Computed values

[r²SCAN+rVV10//rev-vdW-DF2] reaction Al(N(CH3)2)3I* → Al(N(CH3)2)2I* + N(CH3)2* on Al/Cu-terminated η2-CuAl(001) (axes b < c < a) (remark: this method puts whole depositions too far uphill): ΔE_rxn (species adsorbed separately) = -0.04 eV
[optB88-vdW//rev-vdW-DF2] SiHCl3* → SiHCl2* + Cl* on tetragonal MoSi2(112), Si-terminated, 2.4 (CH3)3CN nm⁻² precoverage, lateral cell area: 1.65 nm² (remark: not checked against measurements; the layer rearranges into a higher form than its reference, and a lower one may exist): ΔE_rxn (species adsorbed separately) = -0.83 eV
[RPBE//rev-vdW-DF2] the reaction Ta((CH3)3CN)(N(CH3)2)3(NH2)* + H* → Ta((CH3)3CN)(N(CH3)2)2(NH2)* + HN(CH3)2* on N-terminated ε-TaN(10-11) (remark: this method puts whole depositions too far uphill): ΔE_rxn (species adsorbed separately) = -1.35 eV
[r²SCAN+rVV10//rev-vdW-DF2] the reaction SiHCH3* → SiCH3* + H* on Si/Ti-terminated Ti5Si3(0001) (remark: not checked against measurements; run without spin, with rev-vdW-DF2's change with spin added; the program warned about an electronic state): ΔE_rxn (species adsorbed separately) = -0.88 eV
[HSE06-D3(BJ)//r²SCAN+rVV10] bare GaN(10-10), reaction Si2Cl6 → SiCl3* + SiCl3* (dissociative adsorption; SiCl3 = trichlorosilyl), lateral cell size 0.99 nm² (remark: not checked against measurements): energy change on forming the product from the separated reactants = -3.44 eV
[rev-vdW-DF2] the reaction AlH2(MeCp)* → AlH(MeCp)* + H* on Al-terminated D023-ZrAl3(110) (remark: this method puts whole depositions too far uphill): ΔE_rxn (species adsorbed separately) = 0.22 eV
[r²SCAN+rVV10] H-terminated Si(001)-(2×1) under −1.5% in-plane strain, reaction H* + H* → H2(g) (recombinative desorption; both atoms leave one Si atom) with both atoms from the first of two neighbouring top atoms that aren't dimerised (SiH-H and SiH-H), lateral cell area of 2.29 nm² (remark: not checked against measurements): reaction energy with products still adsorbed = 1.92 eV
[PBE0-D3(BJ) on r²SCAN+rVV10 geometries] non-crystalline Al2SiO5, reaction Al-O + HBr → Al-Br + H-O of one molecule with one Al-O bond, one bond selected for low TS and product energies, r = 1.92 Å, CN(attacked Al) = 5 O, CN(leaving O) = 3 Al, angles to the bond at the leaving atom 124° and 127° (remark: the same calculation in r2SCAN+rVV10 missed its lab check on reaction energies; a learned potential made the glass; other bonds change too; the search is unsure in glasses with a metal): E(product) − E(empty glass) − E(free molecule) = -1.01 eV
[HSE06-D3(BJ)//r²SCAN+rVV10] bare (001) face of GaAs with the β-type centered (4×4) reconstruction, reaction SbH3(g) → SbH2* + H* (dissociative adsorption) at the two atoms of one dimer (bare As and bare As), at the center dimer of a dimer block, 1.28 nm² supercell (remark: not checked against measurements; other bonds change too): E_rxn (product vs. separated reactants) = 0.49 eV
[RPBE//rev-vdW-DF2] reaction Ru(acac)2(CO)2* + O* → Ru(CH3C(O)CHC(CH2)O)(acac)(CO)2* + OH* on Ru(10-15), acac: acetylacetonate (remark: this method puts whole depositions too far uphill): ΔE_rxn (species adsorbed separately) = -0.48 eV
[rev-vdW-DF2//r²SCAN+rVV10] hydroxylated α-Al2O3(0001) slab carrying 15.3 bridging OH groups per square nanometre, reaction O-H* + O-Al(OiPr)2* → (O)2Al(OiPr)* + iPrOH (later ligand exchange; following O-H* + Al(OiPr)3 → O-Al(OiPr)2* + iPrOH; the grafted Al is bonded to one O and two OH of the surface), lateral cell size 1.37 nm² (remark: not checked against measurements): energy of the separated products relative to the initial state = 0.68 eV, energy of reaction to the separated products at the best site found = 0.62 eV, ΔE_rxn to the adsorbed products, prior to product desorption = -0.16 eV, energy required to desorb the gaseous product = 0.84 eV
[RPBE//r²SCAN+rVV10] α-cristobalite SiO2(101) surface with 4.9 single silanol groups/nm², reaction O-Zr(NEtMe)3* → O-ZrH(NEtMe)2* + MeN=CHMe (β-hydride elimination; following O-H* + Zr(NEtMe)4 → O-Zr(NEtMe)3* + HNEtMe; the grafted Zr is bonded to one O and one OH of the surface), lateral cell size 1.63 nm² (remark: not checked against measurements): energy of the separated products relative to the initial state = 1.25 eV, energy of reaction to the separated products at the best site found = 0.95 eV, ΔE_rxn to the adsorbed products, prior to product desorption = 0.99 eV, energy required to desorb the gaseous product = 0.27 eV
[PBE0-D3(BJ) on r²SCAN+rVV10 geometries] non-crystalline InGaZnO4, reaction Ga-O + HCl → Ga-Cl + H-O of one molecule with one Ga-O bond, at a 1.84 Å scissile bond chosen as representative, where the attacked gallium has 4 O ligands and the leaving oxygen binds 2 Ga and 1 Zn at 115° and 122° to the bond (remark: the same calculation in r2SCAN+rVV10 missed its lab check on reaction energies; a learned potential made the glass; other bonds change too; the search is unsure in glasses with a metal; the molecule falls apart with no barrier; the attacked bond doesn't fully break; includes a lasting rearrangement of the glass): E(product) − E(empty glass) − E(free molecule) = 0.92 eV
[r²SCAN+rVV10//rev-vdW-DF2] reaction Ni(CH3CH(CH2)NC(CH3)NCH(CH3)CH3)(iPr-amd)* → Ni(iPr-amd)* + CH3CH(CH2)NC(CH3)NCH(CH3)CH3* on Ni/Si-terminated NiSi(010) (axes b < a < c), iPr-amd: N,N'-diisopropylacetamidinate (remark: this method puts whole depositions too far uphill; the surface itself rearranges): ΔE_rxn (species adsorbed separately) = -1.89 eV
[ωB97M-V//r²SCAN+rVV10] otherwise clean InN(11-20) surface, reaction Cl* + H* → HCl(g) (recombinative desorption) at two bonded surface atoms (In-Cl and N-H), lateral cell area of 1.40 nm² (remark: not checked against measurements): E_rxn to fully separated products = 2.81 eV
[rev-vdW-DF2//r²SCAN+rVV10] Co(0001) clean surface, reaction SiH2Cl* → SiH2* + Cl* (further dissociation; following SiH2Cl2 → SiH2Cl* + Cl*; the grafted Si is bonded to three Co of the surface), lateral cell area of 0.84 nm² (remark: not checked against measurements): E_rxn = -0.16 eV
[HSE06-D3(BJ)//r²SCAN+rVV10] Ge(001)-(2×1):H surface, apart from the reacting sites, reaction SiH3* + H* → SiH2* + H2(g) (elimination from an adsorbed fragment; the group's H leaves with the other site's H) at neighbouring atoms of two dimers in one row (Ge-SiH3 and Ge-H), lateral cell area of 2.56 nm² (remark: not checked against measurements): E_rxn to fully separated products = 1.14 eV, reaction energy with products still adsorbed = 1.05 eV
[rev-vdW-DF2 on r²SCAN+rVV10 geometries] non-crystalline CaMgSi2O6, reaction Mg-O + NH3 → Mg-NH2 + H-O of one molecule with one Mg-O bond, 1.97 Å bond (low-product choice), Mg attacked with 4 O neighbours, leaving O with 1 Si and 2 Mg neighbours at 112° and 125° to the bond (remark: the same calculation in r2SCAN+rVV10 missed its lab check on reaction energies; a learned potential made the glass; other bonds change too; the search is unsure in glasses with a metal; the attacked bond doesn't fully break): E(product) − E(empty glass) − E(free molecule) = 0.38 eV
[optB88-vdW//rev-vdW-DF2] reaction CH3OH* + Br* → CH3O* + HBr* on Mo(321) precovered with 6.3 Br per nm², lateral cell area: 1.11 nm² (remark: not checked against measurements): ΔE_rxn (species adsorbed separately) = 0.62 eV
[HSE06-D3(BJ)//r²SCAN+rVV10] amorphous Si3N4 surface terminated with 4.3 NH2 and 4.3 NH per nm², etch step (*N)2SiF2 + HF(g) → (*N)SiF3 + *NH (HF breaking the Si-N back bond, with a neighbouring group of the surface as the proton's relay; once the site has reacted with 1 HF), cleavage of the 1.73 Å bond of the Si initially coordinated by F at 1.59 and 1.61 Å and N at 1.73 and 1.75 Å, cell area 1.16 nm² (remark: not checked against measurements; one patch of a glass that a learned potential made; one site of one small amorphous model; other bonds change too; the surface is metastable, as it has a lower form): product energy relative to the separated reactants at the best site found = -1.28 eV
[PBE0-D3(BJ) on r²SCAN+rVV10 geometries] non-crystalline Ga2O3, reaction Ga-O + HF → Ga-F + H-O of one molecule with one Ga-O bond, lowest obtained in a survey of bonds of the same type (remark: the same calculation in r2SCAN+rVV10 missed its lab check on reaction energies; a learned potential made the glass; the search is unsure in glasses with a metal; the attacked bond doesn't fully break): E(product) − E(empty glass) − E(free molecule) = -1.62 eV
[optB88-vdW//rev-vdW-DF2] elementary step CH2CCHNCH* → CH2CCHN* + CH* over Al/Cu-terminated CuAl2(101) (θ phase) (remark: not checked against measurements; the surface itself rearranges): ΔE_rxn (species adsorbed separately) = -0.39 eV
[rev-vdW-DF2] elementary step CH3CNCH3* + * → CH3N* + CH3C* on Al-terminated NiAl(100) (remark: not checked against measurements): ΔE_rxn (species adsorbed separately) = 0.05 eV
[HSE06-D3(BJ)//r²SCAN+rVV10] otherwise clean Ge(001)-2×1 with one P atom at the other end of the first atom's dimer, reaction Cl* + H* → HCl(g) (recombinative desorption) at neighbouring atoms of two dimers in one row (Ge-Cl and Ge-H), lateral cell area of 2.56 nm² (remark: not checked against measurements): reaction energy with products still adsorbed = 1.82 eV